Calculations on half-Heusler MnAuSn with r²SCAN yield a states at the Fermi level per eV per atom of its element (Mn 3d) of 0.20, a states at the Fermi level per eV per atom of its element (Au 5d) of 0.052, a states at the Fermi level per eV per atom of its element (Sn 5s) of 0.042 and a states at the Fermi level per eV per atom of its element (Sn 5p) of 0.37.
With r²SCAN, we obtain for Ta4MoFe3 (Pmmm) a states at the Fermi level per eV per atom of its element (Ta 5d) of 0.57, a states at the Fermi level per eV per atom of its element (Mo 4d) of 0.34 and a states at the Fermi level per eV per atom of its element (Fe 3d) of 0.59.
Calculations on orthorhombic Pd2AuIn2 (No. 36) with r²SCAN yield a states at the Fermi level per eV per atom of its element (Pd 4d) of 0.21, a states at the Fermi level per eV per atom of its element (Au 5d) of 0.082, a states at the Fermi level per eV per atom of its element (In 5s) of 0.097 and a states at the Fermi level per eV per atom of its element (In 5p) of 0.34.
With r²SCAN, we obtain for La2Co5Zn5 (Pmmm) a states at the Fermi level per eV per atom of its element (La 5d) of 0.58, a states at the Fermi level per eV per atom of its element (La 4f) of 0.10, a states at the Fermi level per eV per atom of its element (Co 3d) of 0.72 and a states at the Fermi level per eV per atom of its element (Zn 3d) of 0.012.